Calculated properties

formula & space group & case & functional & remark & total magnetic moment per atom [μB/atom] & lab value \\
\hline
TiCrB & P$\bar{6}$2m, no. 189 & with the lattice vectors of TiCrP & rev-vdW-DF2 & - & 0.36 & - \\
ZrVSe$_4$ & Pc, no. 7 & - & LAK & - & 0.17 & - \\
NiFe & C2/m & -0.75% biaxial strain in the (100) plane & PBEsol & - & 1.64 & unstrained Fe0.5Ni0.5 (alloy, Fm-3m): saturation moment per atom 1.56 μB (single crystal, 300 K, disordered, volume magnetization) \\
Hf$_2$TiWO$_8$ & Pmmm, no. 47 & - & r²SCAN+rVV10 & - & 0.00 & - \\
Mn$_2$FeTe$_3$ & R$\bar{3}$c, no. 167 & under an applied pressure of 8 GPa & PBEsol & doubtful & 0.59 & - \\
FeI$_2$ & - & 2D sheet & LDA & - & 1.33 & - \\
Ba$_2$FeNbO$_6$ & P4/mmm, no. 123 & - & vdW-DF-C09 & - & 0.39 & - \\
CsMn$_2$P$_2$ & I4/mmm, no. 139 & magnetic moments reversed on every other (110) plane & r2SCAN & - & 0.00 & - \\
CaMnGa$_3$ & P4/mmm, no. 123 & - & PBE & - & 0.19 & - \\
MnCo$_7$ & P4/mmm, no. 123 & ε$_{biax}$ = -2% in the (110) plane & PBE & - & 1.88 & - \\
Gd2Si3N4O3 & P-421m & - & PBE+U & - & 1.17 & - \\
RbCeOSe & Pmm2, no. 25 & +3.6% (001) biaxial strain, out-of-plane dimension fixed & PBEsol & - & 0.25 & - \\
MnCu7Bi4 & Amm2 & - & PBEsol & - & 0.28 & - \\
YBaCuFeO5 & P4mm & -1.5% biaxial strain in the (001) plane & LDA & - & 0.49 & - \\
CoCu$_3$Al$_3$ & R3m, no. 160 & - & PBEsol & - & 0.08 & - \\
TiW & P4/mmm & - & PW91 & - & 0.19 & - \\
FeTaO$_2$S$_2$ & P2/m, no. 10 & with the lattice vectors of FeTaO$_2$Se$_2$ & LDA+U & - & 0.04 & - \\
CoCu$_3$ & R$\bar{3}$m, no. 166 & ε$_{biax}$ = -4.5% in the (11$\bar{2}$0) plane & LAK & - & 0.46 & - \\
EuO & R3m, no. 160 & - & PBEsol & not the ground state & 0.00 & EuO (NaCl type, Fm-3m): saturation moment per atom 3.4 μB (0 K) \\
MnFeCo$_6$ & P4/mmm, no. 123 & +1.6% (110) biaxial strain, out-of-plane dimension fixed & PBE & doubtful & 0.95 & - \\
Ti2NbVO8 & Cmm2 & +3.6% uniaxial strain along [010] & rev-vdW-DF2 & - & 0.17 & - \\
RbCu$_2$CoO$_3$ & Pnma, no. 62 & - & r2SCAN & - & 0.57 & - \\
CrMn$_2$Ni$_3$P$_3$ & Amm2, no. 38 & ε$_{biax}$ = -3% in the (010) plane & PBEsol & - & 0.74 & - \\
CoNiTi$_2$O$_6$ & R3, no. 146 & - & r2SCAN & not the ground state & 0.50 & - \\
Sr$_3$ZrRuO$_7$ & I4mm, no. 107 & - & PBE & doubtful & 0.18 & - \\
PbMn$_2$GeO$_6$ & P4mm, no. 99 & - & PBE & - & 0.60 & - \\
Ru$_3$Ir$_2$Co & C2/m, no. 12 & - & PBEsol & - & 0.08 & - \\
V$_2$Mn$_2$AlB$_3$ & P6$_3$/mmc, no. 194 & - & PBE & - & 0.39 & - \\
NaFeSn & P63/mmc & - & RPBE & not the ground state & 0.90 & - \\
infinite-layer CaCoO$_2$ & P4/mmm, no. 123 & ε_[100] = -1%, uniaxial & PBE & - & 0.47 & - \\
HfTa$_2$TiO$_8$ & Cmmm, no. 65 & - & LDA & - & 0.08 & - \\
Mn$_2$Fe$_3$Ni$_3$ & Pmm2, no. 25 & - & PBEsol & doubtful & 0.67 & - \\